First-principles data

A (112)-oriented surface of Fe6AlGe in P4/mmm, tetragonal was studied in DFT-r2SCAN, where its E_vac − EF equals 4.69 eV. A (001)-oriented surface of TaPtCu in Pnma, orthorhombic was studied in DFT-r2SCAN, where its E_vac − EF equals 5.12 eV. A (113)-oriented surface of TaNi9Ga2 in P4/mmm, tetragonal was studied in DFT-r2SCAN, where its E_vac − EF equals 4.94 eV. A (310)-oriented surface of ZrMn4Si2 in P42/mnm, tetragonal was studied in DFT-r2SCAN, where its E_vac − EF equals 4.31 eV. The (11-20) surface of YFe3Si2 in P6/mmm was studied in DFT-r2SCAN, where its E_vac − EF equals 3.83 eV. A (221)-oriented surface of PrTh3 in Pm-3m, cubic was studied in DFT-r2SCAN, where its E_vac − EF equals 3.25 eV. A (103)-oriented surface of NbSbS3 in Pnma, orthorhombic was studied in r2SCAN+rVV10, where its E_vac − EF equals 4.29 eV. The (201) surface of Co3Ni4Pt in P4/mmm was studied in DFT-r2SCAN, where its E_vac − EF equals 4.98 eV. The (211) surface of MnZn2 in Fd-3m was studied in DFT-r2SCAN, where its E_vac − EF equals 4.26 eV. Within DFT-r2SCAN, a (111)-oriented surface of FeIr2Be in Fm-3m, cubic is found to have an E_vac − EF of 4.96 eV. A (021)-oriented surface of ScRe2CoB3 in Cmcm, orthorhombic was studied in DFT-r2SCAN, where its E_vac − EF equals 4.15 eV. A (211)-oriented surface of Nb3Ni in Pm-3n, cubic (no spin) was studied in DFT-r2SCAN, where its E_vac − EF equals 3.89 eV. Within DFT-r2SCAN, a (100)-oriented surface of ScCoPdSn in P4/nmm, tetragonal is found to have an E_vac − EF of 4.04 eV. A (111)-oriented surface of Co2Be in I4/mcm, tetragonal was studied in DFT-r2SCAN, where its E_vac − EF equals 4.45 eV. The (10-14) surface of CdSnAs2 in R-3m was studied in r2SCAN+rVV10, where its E_vac − EF equals 4.68 eV. A (11-23)-oriented surface of Tb2OI2 in R-3m, rhombohedral was studied in r2SCAN+rVV10, where its E_vac − EF equals 3.21 eV. A (001)-oriented surface of Mn2TlAs2 in I4/mmm, tetragonal was studied in DFT-r2SCAN, where its E_vac − EF equals 3.96 eV. The (11-20) surface of Mn3Si in P63/mmc was studied in DFT-r2SCAN, where its E_vac − EF equals 4.01 eV. A (10-11)-oriented surface of Ag2GaIO6 in R-3, rhombohedral was studied in r2SCAN+rVV10, where its E_vac − EF equals 5.24 eV. Within DFT-r2SCAN, a (0001)-oriented surface of Fe9Si in R-3m, rhombohedral is found to have an E_vac − EF of 4.56 eV. Within DFT-r2SCAN, a (111)-oriented surface of Be3SiB2 in Pn-3m, cubic is found to have an E_vac − EF of 3.75 eV. Within DFT-r2SCAN, a (210)-oriented surface of CrMnFeC in Pna21, orthorhombic is found to have an E_vac − EF of 4.40 eV. Within DFT-r2SCAN, a (0001)-oriented surface of MnNi2Al3 in P-3m1, trigonal is found to have an E_vac − EF of 3.84 eV. Within DFT-r2SCAN, a (11-22)-oriented surface of AlB2-type niobium diboride in P6/mmm, hexagonal is found to have an E_vac − EF of 4.32 eV. Measurements on NbB2 (P6/mmm) find a work function of 4.03 eV (extrapolated to 0 K from linear high-temperature dependence). A (01-15)-oriented surface of Hf2Mn3Al in R-3m, rhombohedral was studied in DFT-r2SCAN, where its E_vac − EF equals 4.04 eV. Within DFT-r2SCAN, a (100)-oriented surface of Mn3Ni4Ge in P4/mmm, tetragonal is found to have an E_vac − EF of 4.09 eV. Within DFT-r2SCAN, a (11-22)-oriented surface of Ti2Mn3Al in P63/mmc, hexagonal is found to have an E_vac − EF of 4.02 eV. Within DFT-r2SCAN, the (100) surface of MnCoAl2 in I4/mmm is found to have an E_vac − EF of 4.78 eV. The (101) surface of LiSr4CuNi2N4 in Fmmm (no spin) was studied in DFT-r2SCAN, where its E_vac − EF equals 2.71 eV. A (010)-oriented surface of Mn3FeB2 in Fmm2, orthorhombic was studied in DFT-r2SCAN, where its E_vac − EF equals 4.94 eV. A (10-14)-oriented surface of ScZrS2 in R-3m, rhombohedral was studied in r2SCAN+rVV10, where its E_vac − EF equals 2.96 eV. Within DFT-r2SCAN, the (502) surface of SrPdSi in P213 is found to have an E_vac − EF of 3.35 eV.